Computed values

At the RPBE//rev-vdW-DF2 level, CHNH2(a) → CHNH(a) + H(a) on the Ru(10-15) facet shows an energy barrier for the surface reaction from the adsorbed initial state of 1.01 eV. According to optB88-vdW//rev-vdW-DF2, the reaction MoCpN(CO)* → MoCp(CO)* + N* on Mo(110) (remark: the same calculation in rev-vdW-DF2 missed its lab check) has an energy barrier for the surface reaction from the adsorbed initial state of 0.82 eV.